{"compound": "Sc₄Zn₂Al₅", "space_group": "P2/m, no. 10", "method": "r2SCAN", "dNN(Zn–Zn) [Å]": 2.52, "minimum Zn–Al interatomic distance [Å]": 2.64, "dNN(Al–Al) [Å]": 2.72, "minimum Sc–Zn interatomic distance [Å]": 2.86}
{"compound": "Bi4InTe7", "space_group": "P-3m1", "method": "r2SCAN+rVV10", "volume-normalized absorption cross section of a small nanosphere in water (400–700 nm) [μm²/μm³]": 6.4, "volume-normalized absorption cross section of a small nanosphere in water (700–1350 nm) [μm²/μm³]": 2.2}
{"compound": "Cs₂La₂ZrSe₆", "space_group": "C2/m, no. 12", "method": "r2SCAN+rVV10", "n-type DOS effective mass [m0]": 0.95, "Nc at 300 K [per cm³]": 2.3e+19, "energy distance from the lowest conduction band to the next [eV]": 0.22, "hole effective mass [m0]": 1.2, "density of states effective mass of holes [m0]": 2.1, "VB effective density of states at 300 K [per cm³]": 7.8e+19}
{"compound": "Cs₂RbKV₂O₇", "space_group": "C2/m, no. 12", "method": "r2SCAN", "electron effective mass along [010] [m0]": 3.8, "electron effective mass at 20° from the normal to the bc plane [m0]": 4.5, "me* at 20° from c [m0]": 8.7}